{"formula": "L12 CrPd3", "case": "neutral O in an interstitial position, 32-site supercell", "xc": "HSE06", "total spin magnetic moment of the cell [Bohr magnetons]": 0.002, "maximum local spin moment [Bohr magnetons]": 3.745}